- LuAg2 (space group #139): GGA-PBE theoretical band gap 0.00 eV
- TaNb3C4 (space group #47), constrained to the TaNb3N4 lattice: GGA-PBEsol theoretical band gap 0.00 eV
- Sb2SSeI2 (space group #31): HSE06@PBE theoretical band gap 2.10 eV
- TiSiO4 (space group #216): HSE03 theoretical band gap 5.52 eV